Calculated properties

formula, case, functional, remark, result
a-In–Ga–Zn–O with cation ratio In:Ga:Zn = 2:2:1, "O atom (bonded to 1 In, 1 Ga and 1 Zn; 2.71 Å from the defect) at interstitial H (charge -1; as H on metal; nearest metals Ga at 1.6 Å, In at 2.5 Å, Zn at 3.3 Å, Zn at 3.3 Å and In at 3.3 Å)", LAK on r2SCAN geometries, such values missed their lab check; a learned potential made the glass; usually not the lowest form at this charge, ¹⁷O quadrupolar coupling constant C_Q 4.70 MHz
amorphous In-Zn mixed oxide with a molar In-to-Zn ratio of 1:3, "O atom (bonded to 1 In and 3 Zn; 2.92 Å from the defect) at an O vacancy holding two H (charge 0; as two H on metals; the missing O was bonded to 3 In and 1 Zn; nearest metals In at 2.1 Å, Zn at 2.1 Å, In at 2.2 Å, In at 2.6 Å and Zn at 2.9 Å)", LAK on r2SCAN geometries, such values missed their lab check; a learned potential made the glass, ¹⁷O quadrupolar coupling constant C_Q 2.41 MHz
amorphous In-Ga-Zn oxide (In:Ga:Zn = 1:1:4), "O atom (bonded to 1 In and 3 Zn at 1.85 to 2.20 Å), defect-free, quenched sample 2", LAK on r2SCAN geometries, such values missed their lab check; a learned potential made the glass, ¹⁷O quadrupolar coupling constant C_Q 1.79 MHz
amorphous In-Ga mixed oxide with a molar In-to-Ga ratio of 1:1, "O atom (bonded to 1 In and 2 Ga; 2.47 Å from the defect) at interstitial H (charge +1; as a hydroxyl; nearest metals Ga at 2.4 Å, In at 2.6 Å, Ga at 2.9 Å, In at 3.0 Å and In at 3.2 Å)", LAK on r2SCAN geometries, such values missed their lab check; a learned potential made the glass, ¹⁷O quadrupolar coupling constant C_Q 4.21 MHz
amorphous InGaZnO4 with a low mass density of 5.24 g cm⁻³, "O atom (bonded to 1 In, 1 Ga and 1 Zn; to 1 In, 1 Ga and 2 Zn without the defect; 3.37 Å from the defect) at an O vacancy holding two H (charge +2; as one H on metal and a hydroxyl; the missing O was bonded to 2 In and 1 Ga; nearest metals Ga at 1.8 Å, In at 2.3 Å, In at 2.4 Å, Ga at 3.2 Å and In at 3.4 Å)", LAK on r2SCAN geometries, such values missed their lab check; a learned potential made the glass, ¹⁷O quadrupolar coupling constant C_Q 3.30 MHz
a-In–Ga–Zn–O with cation ratio In:Ga:Zn = 1:1:2, "O atom (bonded to 2 Ga and 1 Zn; 2.66 Å from the defect) at an O vacancy (charge 0; the missing O was bonded to 1 Ga and 3 Zn; nearest metals Ga at 1.4 Å, Zn at 1.7 Å, Zn at 2.0 Å, Zn at 2.2 Å and In at 2.9 Å)", LAK on r2SCAN geometries, such values missed their lab check; a learned potential made the glass, ¹⁷O quadrupolar coupling constant C_Q 5.24 MHz
a-In–Ga–Zn–O with cation ratio In:Ga:Zn = 1:2:1, "O atom (bonded to 2 Ga and 1 Zn; 3.49 Å from the defect) at interstitial H (charge -1; as a hydroxyl; nearest metals Ga at 2.5 Å, Ga at 2.6 Å, Ga at 2.6 Å, In at 2.7 Å and Ga at 3.4 Å)", r2SCAN, "such values missed their lab check; a learned potential made the glass; metals trap two of the electrons, and in HSE06 such forms are almost never as stable as charge +1; includes a lasting rearrangement of the glass", ¹⁷O quadrupolar coupling constant C_Q 5.06 MHz; EFG asymmetry parameter η 0.24
a-In–Ga–Zn–O with cation ratio In:Ga:Zn = 2:1:2, "O atom (bonded to 3 In; 3.44 Å from the defect) at interstitial H (charge +1; as a hydroxyl; nearest metals In at 2.5 Å, Zn at 2.7 Å, In at 2.8 Å, Ga at 2.9 Å and In at 3.1 Å)", r2SCAN, such values missed their lab check; a learned potential made the glass, ¹⁷O quadrupolar coupling constant C_Q 4.11 MHz; EFG asymmetry parameter η 0.76
a-In–Ga–Zn–O with cation ratio In:Ga:Zn = 4:2:3, "O atom (bonded to 3 In and 1 Zn at 2.06 to 2.29 Å), defect-free, quenched sample 5", LAK on r2SCAN geometries, "such values missed their lab check; a learned potential made the glass; the sign means little, as η is near 1", ¹⁷O quadrupolar coupling constant C_Q -2.28 MHz
amorphous In2O3, "O atom (bonded to 3 In; 2.94 Å from the defect) at an O vacancy (charge 0; the missing O was bonded to 4 In; nearest metals In at 2.0 Å, In at 2.0 Å, In at 2.4 Å, In at 2.7 Å and In at 4.0 Å)", r2SCAN, such values missed their lab check; a learned potential made the glass; it may ionize in a larger cell, ¹⁷O quadrupolar coupling constant C_Q 5.97 MHz; EFG asymmetry parameter η 0.76
amorphous Ga-Zn mixed oxide with a molar Ga-to-Zn ratio of 5:1, "O atom (bonded to 3 Ga; 2.60 Å from the defect) at an O vacancy holding one H (charge +1; as H on metal; the missing O was bonded to 3 Ga; nearest metals Ga at 1.8 Å, Ga at 2.2 Å, Ga at 2.4 Å, Ga at 3.3 Å and Ga at 3.5 Å)", LAK on r2SCAN geometries, such values missed their lab check; a learned potential made the glass, ¹⁷O quadrupolar coupling constant C_Q 5.08 MHz
a-In–Ga–Zn–O with cation ratio In:Ga:Zn = 2:1:1, "O atom (bonded to 3 In and 1 Ga; 2.66 Å from the defect) at interstitial H (charge -1; as a hydroxyl; nearest metals Ga at 2.4 Å, In at 2.7 Å, In at 2.9 Å, Zn at 2.9 Å and In at 3.1 Å)", r2SCAN, "such values missed their lab check; a learned potential made the glass; the structure isn't a minimum in HSE06; it may ionize in a larger cell; metals trap two of the electrons, and in HSE06 such forms are almost never as stable as charge +1; includes a lasting rearrangement of the glass", ¹⁷O quadrupolar coupling constant C_Q -2.72 MHz; EFG asymmetry parameter η 0.55
amorphous In-Ga-Zn oxide (In:Ga:Zn = 1:3:2), "O atom (bonded to 1 In, 1 Ga and 1 Zn; 3.26 Å from the defect) at an O vacancy (charge 0; the missing O was bonded to 1 In and 2 Ga; nearest metals Ga at 1.5 Å, Ga at 1.6 Å, In at 2.7 Å, Zn at 3.3 Å and In at 3.5 Å)", HSE06 on r2SCAN geometries, such values missed their lab check; a learned potential made the glass, ¹⁷O quadrupolar coupling constant C_Q 4.95 MHz
a-In–Ga–Zn–O with cation ratio In:Ga:Zn = 3:1:2, "O atom (bonded to 2 In, 1 Ga and 1 Zn at 1.96 to 2.26 Å), defect-free, quenched sample 6", HSE06 on r2SCAN geometries, such values missed their lab check; a learned potential made the glass, ¹⁷O quadrupolar coupling constant C_Q -2.06 MHz
a-In–Ga–Zn–O with cation ratio In:Ga:Zn = 10:1:1, "O atom (bonded to 3 In; 3.90 Å from the defect) at interstitial H (charge -1; as a hydroxyl; nearest metals In at 2.5 Å, In at 2.8 Å, In at 2.8 Å, Ga at 2.8 Å and Zn at 2.9 Å)", HSE06 on r2SCAN geometries, "such values missed their lab check; a learned potential made the glass; it may ionize in a larger cell; metals trap two of the electrons, and in HSE06 such forms are almost never as stable as charge +1; includes a lasting rearrangement of the glass", ¹⁷O quadrupolar coupling constant C_Q 4.98 MHz
a-In–Ga–Zn–O with cation ratio In:Ga:Zn = 1:3:6, "O atom (bonded to 1 Ga and 3 Zn; 3.90 Å from the defect) at interstitial H (charge +1; as a hydroxyl; nearest metals Ga at 2.4 Å, In at 2.6 Å, In at 2.6 Å, Zn at 2.7 Å and Zn at 2.9 Å)", r2SCAN, such values missed their lab check; a learned potential made the glass, ¹⁷O quadrupolar coupling constant C_Q -1.14 MHz; EFG asymmetry parameter η 0.67
a-In–Ga–Zn–O with cation ratio In:Ga:Zn = 5:1:6, "O atom (bonded to 2 In and 1 Zn; 3.26 Å from the defect) at an O vacancy (charge 0; the missing O was bonded to 1 In and 3 Zn; nearest metals In at 1.5 Å, Zn at 1.8 Å, Zn at 1.9 Å, Zn at 2.6 Å and Zn at 3.0 Å)", r2SCAN, such values missed their lab check; a learned potential made the glass, ¹⁷O quadrupolar coupling constant C_Q 3.34 MHz; EFG asymmetry parameter η 0.69
amorphous In-Ga mixed oxide with a molar In-to-Ga ratio of 1:2, "O atom (bonded to 3 In and 1 Ga; 2.90 Å from the defect) at interstitial H (charge +1; as a hydroxyl; nearest metals Ga at 2.3 Å, In at 2.5 Å, Ga at 2.7 Å, Ga at 2.8 Å and In at 3.1 Å)", LAK on r2SCAN geometries, such values missed their lab check; a learned potential made the glass, ¹⁷O quadrupolar coupling constant C_Q -1.90 MHz
amorphous In-Ga mixed oxide with a molar In-to-Ga ratio of 3:1, "O atom (bonded to 2 In and 1 Ga; 1.77 Å from the defect) at interstitial H (charge -1; as a hydroxyl; nearest metals In at 2.6 Å, In at 2.8 Å, In at 2.8 Å, In at 2.9 Å and Ga at 3.0 Å)", HSE06 on r2SCAN geometries, "such values missed their lab check; a learned potential made the glass; the structure isn't a minimum in HSE06; it may ionize in a larger cell; metals trap two of the electrons, and in HSE06 such forms are almost never as stable as charge +1; includes a lasting rearrangement of the glass", ¹⁷O quadrupolar coupling constant C_Q 5.21 MHz
amorphous Ga2O3, "O atom (bonded to 3 Ga at 1.87 to 1.96 Å), defect-free, quenched sample 3", r2SCAN, such values missed their lab check; a learned potential made the glass, ¹⁷O quadrupolar coupling constant C_Q 4.44 MHz; EFG asymmetry parameter η 0.25
a-In–Ga–Zn–O with cation ratio In:Ga:Zn = 3:1:1, "O atom (bonded to 3 In and 1 Zn; 2.77 Å from the defect) at an O vacancy holding two H (charge 0; as two H on metals; the missing O was bonded to 2 In and 2 Zn; nearest metals Zn at 1.9 Å, In at 2.2 Å, Zn at 2.5 Å, In at 2.5 Å and Zn at 3.0 Å)", LAK on r2SCAN geometries, such values missed their lab check; a learned potential made the glass, ¹⁷O quadrupolar coupling constant C_Q 2.02 MHz
amorphous In-Zn mixed oxide with a molar In-to-Zn ratio of 1:5, "O atom (bonded to 2 In and 2 Zn; 3.09 Å from the defect) at an O vacancy (charge +2; the missing O was bonded to 3 In and 2 Zn; nearest metals In at 2.5 Å, In at 2.5 Å, Zn at 2.5 Å, In at 2.6 Å and Zn at 2.7 Å)", HSE06 on r2SCAN geometries, such values missed their lab check; a learned potential made the glass, ¹⁷O quadrupolar coupling constant C_Q 2.64 MHz
a-In–Ga–Zn–O with cation ratio In:Ga:Zn = 3:2:1, "O atom (bonded to 1 In, 2 Ga and 1 Zn; 3.70 Å from the defect) at an O vacancy holding one H (charge -1; as H on metal; the missing O was bonded to 2 In and 1 Zn; nearest metals In at 2.0 Å, Zn at 2.3 Å, In at 2.5 Å, Ga at 2.8 Å and Ga at 3.4 Å)", LAK on r2SCAN geometries, "such values missed their lab check; a learned potential made the glass; it may ionize in a larger cell; metals trap two of the electrons, and in HSE06 such forms are almost never as stable as charge +1", ¹⁷O quadrupolar coupling constant C_Q 3.14 MHz
amorphous In-Zn mixed oxide with a molar In-to-Zn ratio of 1:1, "O atom (bonded to 2 In and 1 Zn; 3.42 Å from the defect) at an O vacancy holding one H (charge -1; as H on metal; the missing O was bonded to 4 In; nearest metals In at 1.9 Å, In at 2.1 Å, In at 2.3 Å, In at 2.6 Å and Zn at 3.1 Å)", HSE06 on r2SCAN geometries, "such values missed their lab check; a learned potential made the glass; it may ionize in a larger cell; metals trap two of the electrons, and in HSE06 such forms are almost never as stable as charge +1", ¹⁷O quadrupolar coupling constant C_Q 3.22 MHz